Calculated properties

| crystal | symmetry | method | remark | HfTaSeTe₃–HfTaSeS₃ mixing energy (Pm endmembers as reference) [meV per atom] |
|---|---|---|---|---|
| Hf₂Ta₂Se₂Te₅S | Cm, no. 8 | SevenNet-l3i5 (machine-learned potential) | doubtful: it includes the strain energy of another functional's geometry | 10.08 |